First-principles data

## 3C-SiC [F-43m], Zn on Si's site, 3C polytype, charge 0, spin 1, about C3v symmetry, nucleus: C with 4 Si at 1.89 to 1.90 Å, 2.96 Å from the atom with the most spin, mean of 6 alike
HSE06 results
isotropic ¹³C hyperfine coupling a: 5.66 MHz
axial ¹³C hyperfine coupling b (A∥ = a + 2b): 2.60 MHz
net spin on the atom (in its Voronoi cell): 0.046 electrons
net s spin on the atom (in its PAW sphere): 0.002 electrons
net p spin on the atom (in its PAW sphere): 0.028 electrons

## diamond (carbon), B–S defect pair (B_C–S_C), charge 0, spin 1/2, about Cs symmetry, nucleus: C with 3 C at 1.52 to 1.54 Å and 1 B at 1.55 Å, 2.53 Å from the atom with the most spin
DD-PBE0 on HSE06 geometries results
isotropic ¹³C hyperfine coupling a: 20.9 MHz
axial ¹³C hyperfine coupling b (A∥ = a + 2b): 1.46 MHz
net spin on the atom (in its Voronoi cell): 0.024 electrons